Computed values

We ran r2SCAN+rVV10 on Li-Y co-doped wurtzite ZnO with 8.33% Li and 8.33% Y on the cation sites (unstressed, disorder represented by a single Zn₄₀Li₄Y₄O₄₈ quasirandom cell) and found that its density is 5.437 g/cm³, its effective polar phonon frequency (perpendicular to c) is 382 cm-1 and its effective polar phonon frequency (along c) is 312 cm-1. We ran DFT-r2SCAN on a Ga atom (bonded to 5 O; 3.58 Å from the defect) at an O vacancy holding one H (charge +1; as H on metal; the missing O was bonded to 3 Ga; nearest metals Ga at 1.9 Å, Ga at 2.0 Å, Ga at 2.4 Å, Ga at 2.8 Å and Ga at 3.6 Å) in non-crystalline Ga₂O₃ (remark: such values missed their lab check; a learned potential made the glass; the sign means little, as η is near 1) and found that its quadrupole coupling C_Q of ⁷¹Ga is -19.6 MHz and its field-gradient asymmetry η is 1. We ran DFT-PBEsol on the band of the bend of CH bonded to two C and Ru (the 3rd highest in wavenumber of 3 such; 5 modes per cell) at the reacting site before the step O-Ru(EtCp)* + N2H4 → O-Ru(NHNH2)* + EtCpH (earlier: Ru(EtCp)(dmpd) binds at O-H and loses dmpd as Hdmpd; dmpd = 2,4-dimethylpentadienyl) on Q³ α-cristobalite SiO₂(101) surface (4.9 SiOH nm⁻²) (supercell cross-section 1.6 nm²) (remark: not checked against measurements; another conformer than in r2SCAN+rVV10; rough, from few k-points) and found that its infrared intensity (per cell, summed over both in-plane directions) is 170 km/mol. We ran r2SCAN + harmonic transition-state theory on interstitial Br (Brᵢ) diffusion in TaN (P6̄2m, #189) (parallel to [001], the direction of highest diffusivity, in Br₂ gas at 1 bar, treated as a dilute solid solution with no compound phases, at equilibrium Br replaces one N and pushes it off its site) (remark: not checked against measurements; the small cell strains the interstitial, raising its energy; the small cell strains the saddle, raising its energy; one saddle of the network is mostly a move of host atoms, with an assumed prefactor; a lower path may have been missed) and found that its log10 of the permeability in atoms/(m s) (100 °C) is -155.8, its log10 of the permeability in atoms/(m s) (400 °C) is -78.6 and its log10 of the permeability in atoms/(m s) (800 °C) is -42.8. When La at the C position in 4H-SiC (4H polytype, off-center La_C(h), charge state +2, 1 unpaired electron) is calculated with DFT-HSE06 (remark: from a small supercell, whose images affect the defect strongly), the distance from La to Si (the nearest Si among the neighbors of La and of its starting site) is 2.58 Å, the stretching force constant between La and Si (the nearest Si among the neighbors of La and of its starting site) is 10.2 eV/Å², the distance from La to C (the 2 nearest C among the neighbors of La and of its starting site) is 2.64 Å, the stretching force constant between La and C (the 2 nearest C among the neighbors of La and of its starting site) is 2.6 eV/Å², the distance from La to Si (the 2nd to 3rd nearest Si among the neighbors of La and of its starting site) is 2.66 Å and the stretching force constant between La and Si (the 2nd to 3rd nearest Si among the neighbors of La and of its starting site) is 8.8 eV/Å². When C on O's site in α-Al2O3 (R-3c) (neutral, 2 unpaired electrons, 1e20 defects/cm³) is calculated with PBEsol (partly with r2SCAN force constants) + T-matrix and Boltzmann transport (remark: the same calculation in r2SCAN missed its lab check; leaves out scattering by the defect's spin or reorientation), the mean phonon-defect scattering rate from the mass change alone (2 THz) is 0.0017 ns⁻¹, the mean phonon-defect scattering rate from the mass change alone (3 THz) is 0.0083 ns⁻¹, the mean phonon-defect scattering rate from the mass change alone (4 THz) is 0.026 ns⁻¹, the mean phonon-defect scattering rate from the mass change alone (6 THz) is 0.14 ns⁻¹, the mean phonon-defect scattering rate from the mass change alone (8 THz) is 0.30 ns⁻¹ and the mean phonon-defect scattering rate from the mass change alone (12 THz) is 6.7 ns⁻¹. We ran G0W0@ωB97X-D3(BJ)//ωB97X-D3(BJ) on gaseous Fe(CO)3(PF3) (name: tricarbonyl(trifluorophosphine)iron) (remark: not checked against measurements; a ground state's spin is unsure) and found that its binding energy of occupied level 1 (counted from the highest, with levels of like energy grouped) is 8.1 eV, its binding energy of occupied level 2 (counted from the highest, with levels of like energy grouped) is 8.3 eV, its binding energy of occupied level 3 (counted from the highest, with levels of like energy grouped) is 8.4 eV, its binding energy of occupied level 4 (counted from the highest, with levels of like energy grouped) is 9.2 eV, its binding energy of occupied level 5 (counted from the highest, with levels of like energy grouped) is 9.4 eV and its binding energy of occupied level 6 (counted from the highest, with levels of like energy grouped) is 12.7 eV. When the La-La pair (La_Hf–La_Hf) in baddeleyite-type HfO₂ (charge -1, spin 1/2, about C1 symmetry, nucleus: O with 2 Hf at 2.08 to 2.12 Å and 2 La at 2.38 to 2.39 Å, 2.52 Å from the atom with the most spin) is calculated with PBEsol on HSE06 geometries (remark: this charge is never the stable one), the isotropic ¹⁷O hyperfine coupling a is -4.49 MHz, the axial ¹⁷O hyperfine coupling b (A∥ = a + 2b) is -10.2 MHz and the net spin on the atom (in its Voronoi cell) is 0.062 electrons. When 2H-CdS (P6₃mc) with Br substituting for 1.39% of the S, 2.8×10²⁰ cm⁻³ (periodic dopant array, charge state q = 0, cell fixed to the undoped r2SCAN+rVV10 lattice, no SOC) is calculated with TASK on r2SCAN geometries (remark: the same calculation in HSE06 missed its lab check), the Fermi level above the valence band edge is 3.325 eV, the rise of the absorption edge is 0.632 eV, the optical effective mass of the electrons is 0.332 m_e and the unscreened plasma energy is 1.07 eV. We ran HSE06 (partly with r2SCAN force constants) + T-matrix and Boltzmann transport on H at the N position in BN (F4̄3m, #216) (charge state 0, optimized geometry with off-center H, 1E20 defects/cc) (remark: the same calculation in r2SCAN missed its lab check; from a small supercell, whose images affect the defect strongly; rough, as a distortion around the defect is nearly unstable) and found that its mean phonon-defect scattering rate (3 THz) is 0.86 ns⁻¹, its mean phonon-defect scattering rate (4 THz) is 3.1 ns⁻¹, its mean phonon-defect scattering rate (6 THz) is 23 ns⁻¹, its mean phonon-defect scattering rate (8 THz) is 140 ns⁻¹, its mean phonon-defect scattering rate (12 THz) is 290 ns⁻¹ and its mean phonon-defect scattering rate (16 THz) is 160 ns⁻¹. We ran r2SCAN+rVV10 on a Si dangling bond (backed by two Si and one O) near the interface of HfSiO4 on Si(001) (0.6 Å into the Si from interface 2, the lower (001) face of Si against HfSiO4, total charge 0, reaction: Si-H + HF → Si-F + H2) (remark: one path at one site in one model; an end point may not be fully relaxed; not checked against measurements) and found that its reaction energy (final less initial state) is -0.78 eV. We ran r2SCAN on r2SCAN+rVV10 geometries on a C atom (bonded to H and 2 C, and to Ta of the surface) of intact adsorbed pyridine on uncovered (110) face of tantalum (surface coverage 0.81 nm⁻²) and found that its Bader charge of C (ground state) is -0.20 e, its Bader charge of C (with the core hole, counting its charge) is -1.27 e and its adsorbate's gain of Bader electrons with the core hole (which overstates the charge transfer) is 0.85. When a Cl atom (bonded to 3 Pt of the surface) of reacted HCl (split into Cl (on Pt) and H (on Pt)) on bare Pt(111) (coverage 0.94 per nm²) is calculated with r2SCAN ΔSCF on r2SCAN+rVV10 geometries (remark: other products may be lower), the core-level Cl 2p3/2 binding energy (from the Fermi level, calibrated to one measured line) is 198.45 eV. We ran DFT-r2SCAN on GeTe (R3m) (polar rhombohedral structure, in biaxial tension in (11-20), equal strains in the plane, free along its normal) and found that its lowest phonon frequency (over a small supercell's wavevectors without the translations, negative if imaginary, at 6% biaxial strain) is 1.07 THz. We ran PBE0-D3(BJ)//ωB97X-D3(BJ) on the gas-phase dissociative electron attachment e⁻ + Ge(dmae)2 → Ge(dmae) + dmae⁻ (dmae: 2-dimethylaminoethoxo) (remark: not checked against measurements) and found that its thermochemical threshold energy at 0 K is 2.27 eV. We ran harmonic transition-state theory on optB88-vdW//rev-vdW-DF2 on the reaction N2O* → N2* + O* on Ru(0001) precovered with 1.9 (Cp) per nm² (1.59 nm² cell) (remark: the same calculation in rev-vdW-DF2 missed its lab check on clean surfaces' barriers) and found that its log10 of the forward rate constant in s⁻¹ (200 °C) is 12.2, its log10 of the forward rate constant in s⁻¹ (300 °C) is 12.4, its log10 of the forward rate constant in s⁻¹ (400 °C) is 12.6, its log10 of the backward rate constant in s⁻¹ (300 °C, per site at unit coverages) is -12.1 and its log10 of the reaction probability per collision from the gas (300 °C, if the layer doesn't block it) is 0.0. When diffusion of boron along the Σ5 (310)[001] symmetrical tilt grain boundary in body-centered cubic molybdenum is calculated with DFT-r2SCAN (remark: this method missed its lab check), the migration barrier of the interstitial B (along [001]) is 2.20 eV and the migration barrier of the interstitial B (along [1-30]) is 2.20 eV. When an In atom (with a share of the trapped electrons; neighbours O at 2.16, 2.24, 2.26 and 2.27 Å; nearest metal In at 2.87 Å; 1.71 Å from the defect) at an O vacancy with one H 2.6 Å away (charge -1; as H on metal; the missing O was bonded to 3 In; the metals nearest to the vacant site are In at 1.7 Å, In at 1.8 Å, In at 2.3 Å, In at 3.1 Å and Ga at 3.4 Å) in amorphous phase of In-Ga-Zn-O with 2:1:1 cation stoichiometry is calculated with LAK on r2SCAN geometries (remark: such values missed their lab check, which had only other elements; a learned potential made the glass; it may ionize in a larger cell; metals trap two of the electrons, and in HSE06 such forms are almost never as stable as charge +1), the quadrupole coupling C_Q of ¹¹⁵In is -276 MHz and the field-gradient asymmetry η is 0.21. We ran r2SCAN with a full core hole on an O atom (neighbours Ga at 1.77 Å (which has 4 O), Zn at 1.89 Å (3 O), Zn at 1.97 Å (4 O); 2.94 Å from the defect) at an O vacancy (charge +2; the missing O was bonded to 3 Ga; nearest metals Ga at 2.3 Å, Ga at 2.3 Å, Ga at 2.9 Å, Zn at 3.0 Å and Ga at 3.0 Å) in amorphous phase of In-Ga-Zn-O with 1:4:1 cation stoichiometry (broadened by 1 eV, energy scale aligned to the experimental peak of ZnO) (remark: not checked against measurements; a learned potential made the glass; includes a lasting rearrangement of the glass) and found that its peak cross-section of the O K-edge absorption (1st of 3 peaks) is 1.05 Mb, its peak cross-section of the O K-edge absorption (2nd of 3 peaks) is 0.88 Mb and its peak cross-section of the O K-edge absorption (3rd of 3 peaks) is 0.43 Mb. When the product complex of the gas-phase silylation Co(tmeda)Cl2 + SiH2Cl2 → Co(SiHCl2)(tmeda)Cl + HCl (quartet; tmeda: tetramethylethylenediamine) is calculated with PBE0-D3(BJ)//ωB97X-D3(BJ) (remark: not checked against measurements), the enthalpy at 298 K relative to the separated reactants is 68.0 kJ/mol. We ran r2SCAN ΔSCF on an O atom (neighbours Zn at 1.92 Å (which has 4 O), Zn at 2.04 Å (4 O), Ga at 2.08 Å (4 O), In at 2.12 Å (5 O); 2.49 Å from the defect) at an O vacancy (charge 0; the missing O was bonded to 2 Ga and 2 Zn; nearest metals Ga at 1.5 Å, Ga at 1.6 Å, Zn at 2.5 Å, Zn at 2.8 Å and Zn at 3.3 Å) in amorphous In-Ga-Zn oxide (In:Ga:Zn = 1:1:4) (remark: not checked against measurements; a learned potential made the glass; includes a lasting rearrangement of the glass) and found that its core-level O 1s binding-energy shift (relative to its element's mean in the defect-free film) is -0.01 eV. We ran PW6B95-D3(BJ)//ωB97X-D3(BJ) on the gas-phase adduct of Rh(CH₂CHCH₂)(CO)₂ with PH₃ preceding oxidative addition to form RhH(CH₂CHCH₂)(PH₂)(CO)₂ (multiplicity = 1) (remark: not checked against measurements) and found that its enthalpy at 298 K relative to the separated reactants is -31.0 kJ/mol. When In-As bond breaking by H₃PO₄(aq) in InAs modeled as an InCl₂(H₂O)-AsH₂ cluster (plus 3 explicit H2O, etchant conc. 1 M, route beginning with attachment of the incoming group to the metal) is calculated with B3LYP-D4/C-PCM (remark: this method missed its lab check; the metal has fewer neighbors than in many solids, so may react far more easily than its film; the metal may hold too few waters; ωB97M-V's barriers on metals are below measured ones), the Gibbs energy rise at 25 °C (between the two points that set ωB97M-V's barrier) is 78.4 kJ/mol. When the reaction Ta-N + NH3 → Ta-NH2 + H-N of one molecule with one Ta-N bond in amorphous Ta3N5 (at one 2.06 Å bond picked as typical, with the attacked Ta bonded to 5 N, and the leaving N to 4 Ta at angles of 100°, 112° and 134° to the bond) is calculated with PBE0-D3(BJ) on r2SCAN+rVV10 geometries (remark: barely checked against measurements; a learned potential made the glass; other bonds change too; probably about 0.2 eV too low, to judge by coupled cluster on molecules; the search is unsure in glasses with a metal; includes the molecule's move from another atom, where it may react more easily; the attacked bond doesn't fully break), the activation barrier (from the molecule's lowest state beside the bond) is 1.57 eV.